Simulation summary

With rev-vdW-DF2, we obtain for CNH adsorbed on Si-terminated tetragonal WSi2(112) (remark: the surface itself rearranges) a q$_{Bader}$(ads) of -2.11 e, a ΔΦ upon adsorption (1 adsorbate per 1.24 nm²) of -0.28 eV and a maximum harmonic vibrational wavenumber of the adsorbate of 3339 cm-1.

Calculations on CO2 adsorbed on hydroxylated wurtzite ZnO(10-10), with 3.0 terminal OH, 3.0 bridging OH and 3.0 H2O per nm² (coverage 0.75 per nm², intact) with r2SCAN+rVV10 (remark: at best metastable, as a reacted form is lower in r2SCAN+rVV10) yield a total Bader charge summed over the adsorbate atoms, net of nuclear charge of -0.02 e and a vacuum level shift ΔE$_{vac}$ due to adsorption of 0.00 eV.

With rev-vdW-DF2, we obtain for the MoI$_2$ adsorbate on Mo(111) a q$_{Bader}$(ads) of -0.80 e, a ΔΦ upon adsorption (1 adsorbate per 1.2 nm²) of -0.10 eV and a maximum harmonic vibrational wavenumber of the adsorbate of 210 cm-1.

Calculations on SiCH3 adsorbed on Si-terminated TiSi(210) (axes b < c < a) with rev-vdW-DF2 yield a q$_{Bader}$(ads) of -0.31 e, a ΔΦ upon adsorption (1 adsorbate per 0.97 nm²) of -0.39 eV and a maximum harmonic vibrational wavenumber of the adsorbate of 3023 cm-1.

Calculations on SiCl$_4$ on a Si(100)-(2×1) slab whose dimers each hold one OH and one H, with all OH on the same side of the row (molecular adsorption, coverage 0.85 nm⁻²) with r2SCAN+rVV10 yield a total Bader charge summed over the adsorbate atoms, net of nuclear charge of 0.00 e and a vacuum level shift ΔE$_{vac}$ due to adsorption of -0.02 eV.

Calculations on Ru(CO) on the (0001) surface of ruthenium precovered with 3.9 nitrogen atoms per nm² (lateral cell area: 1.02 nm²) with rev-vdW-DF2 (remark: the search may have missed a lower arrangement of the layer) yield a q$_{Bader}$(ads) of 0.26 e, a work-function difference between the surface with and without the adsorbate of -0.16 eV and a maximum harmonic vibrational wavenumber of the adsorbate of 1933 cm-1.

With r2SCAN+rVV10, we obtain for SiH(NMe2)3 adsorbed on amorphous SiO2 with 4.1 OH per nm² (coverage 0.69 per nm², intact) (remark: one small patch, and a learned potential made the glass; the surface is metastable, as it has a lower form) a total Bader charge summed over the adsorbate atoms, net of nuclear charge of 0.16 e and a vacuum level shift ΔE$_{vac}$ due to adsorption of -0.63 eV.

With rev-vdW-DF2, we obtain for SiFCH3 adsorbed on Si-terminated C49-TiSi2(021) (axes a < c < b) a q$_{Bader}$(ads) of 0.09 e, a ΔΦ upon adsorption (1 adsorbate per 1.36 nm²) of -0.21 eV and a maximum harmonic vibrational wavenumber of the adsorbate of 3037 cm-1.

Calculations on InMe3 adsorbed on bare NiSi(010), in the setting Pnma, whose b is the shortest axis (molecular adsorption, coverage 0.89 nm⁻²) with r2SCAN+rVV10 (remark: partly dissociated, with a bond stretched by over 18%; the thin slab distorts; the surface is metastable, as it has a lower form; at best metastable, as a reacted form is lower in r2SCAN+rVV10) yield a total Bader charge summed over the adsorbate atoms, net of nuclear charge of -0.02 e and a ΔΦ$_{ads}$ of -0.30 eV.

Calculations on atomic H adsorbed on Si0.5Ge0.5(100)-(2×1), with one H on each dimer atom (coverage of 0.82 nm⁻²) with r2SCAN+rVV10 (remark: one random arrangement of the alloy; a bond of the surface opens) yield a total Bader charge summed over the adsorbate atoms, net of nuclear charge of -0.68 e, a vacuum level shift ΔE$_{vac}$ due to adsorption of 0.02 eV and an unsigned net spin moment of the adsorbate by Hirshfeld population analysis of 0.02 μB.

With r2SCAN+rVV10, we obtain for BuOH adsorbed on hydroxylated monoclinic HfO2(-111), with 2.3 terminal OH and 2.3 bridging OH per nm² (molecular adsorption, coverage 0.76 nm⁻²) a total Bader charge summed over the adsorbate atoms, net of nuclear charge of 0.02 e and a vacuum level shift ΔE$_{vac}$ due to adsorption of -0.60 eV.

Calculations on C$_2$H$_2$ on the (111) surface of rhodium precovered with 4.0 iodine atoms per nm² (lateral cell area: 1.01 nm²) with rev-vdW-DF2 yield a q$_{Bader}$(ads) of -0.29 e, a work-function difference between the surface with and without the adsorbate of 0.01 eV and a maximum harmonic vibrational wavenumber of the adsorbate of 3017 cm-1.

Calculations on COS on hydroxylated anatase TiO$_2$(001) with 4.7 terminal OH per nm² (molecular adsorption, coverage 0.78 nm⁻²) with r2SCAN+rVV10 (remark: the real surface's reconstruction is left out) yield a total Bader charge summed over the adsorbate atoms, net of nuclear charge of 0.01 e and a vacuum level shift ΔE$_{vac}$ due to adsorption of -0.07 eV.

With r2SCAN+rVV10, we obtain for HF on a (2×2)-O overlayer at fcc hollows on Ir(111), θ_O = 1/4 ML (molecular adsorption, coverage 0.98 nm⁻²) (remark: at best metastable, as a reacted form is lower in r2SCAN+rVV10) a total Bader charge summed over the adsorbate atoms, net of nuclear charge of 0.01 e and a ΔΦ$_{ads}$ of -0.05 eV.

Calculations on imidazole adsorbed on W(110), with half a layer of O in threefold hollows (2×1) (molecular adsorption, coverage 0.88 nm⁻²) with r2SCAN+rVV10 (remark: at best metastable, as a reacted form is lower in r2SCAN+rVV10) yield a total Bader charge summed over the adsorbate atoms, net of nuclear charge of 0.11 e and a ΔΦ$_{ads}$ of -1.81 eV.

Calculations on clean NiAl(110) with adsorbed O$_3$ (molecular adsorption, coverage 1.08 nm⁻²) with r2SCAN+rVV10 (remark: a lower site may have been missed; at best metastable, as a reacted form is lower in r2SCAN+rVV10) yield a total Bader charge summed over the adsorbate atoms, net of nuclear charge of -1.70 e and a ΔΦ$_{ads}$ of 0.24 eV.

Calculations on GaEt3 adsorbed on fluorinated α-Al2O3(0001), with 15.3 bridging F per nm² (molecular adsorption, coverage 0.73 nm⁻²) with r2SCAN+rVV10 yield a total Bader charge summed over the adsorbate atoms, net of nuclear charge of 0.03 e and a vacuum level shift ΔE$_{vac}$ due to adsorption of 0.02 eV.

With rev-vdW-DF2, we obtain for Al(acac)I adsorbed on Al/Co-terminated CoAl(110) (acac: acetylacetonate) (remark: a pose with a barely broken bond is lower; some starts fell apart, so it may be short-lived) a q$_{Bader}$(ads) of 0.59 e, a ΔΦ upon adsorption (1 adsorbate per 0.91 nm²) of -1.12 eV and a maximum harmonic vibrational wavenumber of the adsorbate of 3119 cm-1.

Calculations on N,N'-diisopropyl-N'',N''-dimethylguanidine adsorbed on bare Cu(111) (molecular adsorption, coverage 0.67 nm⁻²) with r2SCAN+rVV10 yield a total Bader charge summed over the adsorbate atoms, net of nuclear charge of 0.08 e and a ΔΦ$_{ads}$ of -1.40 eV.

Calculations on the CF/β-Si$_3$N$_4$(0001) adsorption system with site densities of 6.0 per nm² for NH$_2$ and 6.0 per nm² for NH (molecular adsorption, coverage 0.67 nm⁻²) with r2SCAN+rVV10 (remark: at best metastable, as a reacted form is lower in r2SCAN+rVV10) yield a total Bader charge summed over the adsorbate atoms, net of nuclear charge of -0.27 e, a vacuum level shift ΔE$_{vac}$ due to adsorption of 0.57 eV and an unsigned net spin moment of the adsorbate by Hirshfeld population analysis of 0.82 μB.

Calculations on SiMe2(NMe2)2 adsorbed on bare Cu2O(111) (molecular adsorption, coverage 0.81 nm⁻²) with r2SCAN+rVV10 (remark: the surface is metastable, as it has a lower form) yield a total Bader charge summed over the adsorbate atoms, net of nuclear charge of 0.12 e and a vacuum level shift ΔE$_{vac}$ due to adsorption of -1.38 eV.

Calculations on SiH$_2$Cl$_2$ on the fluorinated (111) surface of bixbyite In$_2$O$_3$ carrying 3.4 bridging F atoms per nm² (molecular adsorption, coverage 0.56 nm⁻²) with r2SCAN+rVV10 (remark: partly dissociated, with a bond stretched by over 18%; at best metastable, as a reacted form is lower in r2SCAN+rVV10; a bond of the surface opens) yield a total Bader charge summed over the adsorbate atoms, net of nuclear charge of 0.21 e and a vacuum level shift ΔE$_{vac}$ due to adsorption of -0.07 eV.

Calculations on EtCp adsorbed on Ni-terminated δ-Ni2Si(100) (axes b < a < c) with rev-vdW-DF2 yield a q$_{Bader}$(ads) of -0.23 e, a ΔΦ upon adsorption (1 adsorbate per 1.05 nm²) of -0.67 eV and a maximum harmonic vibrational wavenumber of the adsorbate of 3103 cm-1.

Calculations on Me-amd adsorbed on Al/Sc-terminated Al3Sc(111) (Me-amd: N,N'-dimethylacetamidinate) with rev-vdW-DF2 yield a q$_{Bader}$(ads) of -2.24 e, a ΔΦ upon adsorption (1 adsorbate per 1.16 nm²) of -0.54 eV and a maximum harmonic vibrational wavenumber of the adsorbate of 2996 cm-1.

Calculations on clean AlN(10$\bar{1}$0) with adsorbed GeH$_4$ (molecular adsorption, coverage 1.08 nm⁻²) with r2SCAN+rVV10 (remark: at best metastable, as a reacted form is lower in r2SCAN+rVV10) yield a total Bader charge summed over the adsorbate atoms, net of nuclear charge of -0.04 e and a vacuum level shift ΔE$_{vac}$ due to adsorption of -0.46 eV.